First-principles data

gas-phase ion-pair formation e⁻ + CrCp(NH2) → CrCp⁺ + NH2⁻ + e⁻
functional: ωB97M-V//ωB97X-D3(BJ)
remark: not checked against measurements
thermochemical threshold at 0 K: 9.28 eV